## Cd₃I₁₀Sr₂ in R-3m
r2SCAN with spin-orbit coupling results
spin splitting at the valence edge in r2SCAN: 0.000 meV
Rashba coefficient of the valence edge in r2SCAN: 0.00 eV Å
spin splitting at the conduction edge in r2SCAN: 0.000 meV
Rashba coefficient of the conduction edge in r2SCAN: 0.00 eV Å
valley splitting of the valence edge in r2SCAN: 0.000 meV

## Co₂FeNi in Fm-3m
r²SCAN results
density: 8.70 g/cm³
energy above competing phases: 99 meV/atom
cohesive energy: 4.72 eV/atom
states at Fermi level: 0.68 per eV per atom

## As₄Ge₂MnZn in Pmc2₁
r²SCAN results
density: 5.11 g/cm³
cohesive energy: 3.18 eV/atom

## Ca2FePdO4 in I4/mmm
r²SCAN results
largest atomic moment: 3.08 μB
magnetisation: 0.00 T

## H₅InLa₂Pt₂ in P4/mbm
r²SCAN results
density: 9.08 g/cm³
energy above competing phases: 105 meV/atom
cohesive energy: 3.96 eV/atom
states at Fermi level: 0.41 per eV per atom

## Cd₃PtZn in Cmcm
r²SCAN results
magnetic moment: 0.00 μB per atom

## MnGa₂S₄ (manganese gallium sulfide) in I-4
r²SCAN results
shear modulus: 24.4 GPa
Young's modulus: 62 GPa

## CsTiCl₃ (cesium trichlorotitanate(III)) in Cmcm
r2SCAN+rVV10 results
density: 3.52 g/cm³
energy above competing phases: -49 meV/atom
cohesive energy: 4.07 eV/atom